{"formula": "monoclinic CoPd3Ni2", "sg": "C2/m", "case": "(100) slab, d_slab = 6.4 Å", "xc": "EAM (force field)", "surface energy [J/m²]": 1.49}
{"formula": "tetragonal ordered Sc0.75In0.25N", "sg": "P4/mmm", "case": "C-on-N substitution (site 2 of 3), biaxial ε_∥ = -2.4% on (001), doping level 1/16", "xc": "DFT (PBE)", "remark": "doubtful: the moment doesn't fit the electron count, so bands are partly filled on this k-mesh", "net spin magnetic moment per cell [μB]": 0.556, "maximum spin magnetic moment on a single atom [μB]": 0.093}